Crystal & Symmetry & Method & Volumetric mass density [g/cm3] & E$_{coh}$ [eV per atom] & Electronic DOS g(E$_F$) [per eV per atom] \\
\hline
orthorhombic TaGa & Pnma, orthorhombic & r2SCAN meta-GGA & 12.82 & 5.65 & 0.169 \\